Simulation summary

formula  case  theory  remark  defect level (+2/+1) above E_V of silicon [eV]  defect level (+1/0) above E_V of silicon [eV]
regular Si-Si bond with added 2 F near the interface of SiO2 on Si(001) (model 2)  1.9 Å on the silicon side of interface no. 1  r²SCAN  one site in one model; one charge is only metastable; the defect moves or rebonds away from this site; the same calculation in HSE06 missed its lab check  0.79  -3.23